{"formula": "HgSn₂Pb₂Te₅", "sg": "Cm, monoclinic", "xc": "rev-vdW-DF2", "calculated minimum direct band gap [eV]": 0.467}
{"formula": "CdCu2GeTeSe3", "sg": "Cm", "xc": "HSE", "calculated minimum direct band gap [eV]": 0.813, "mh* (harmonic average over directions) [m_e]": 0.236}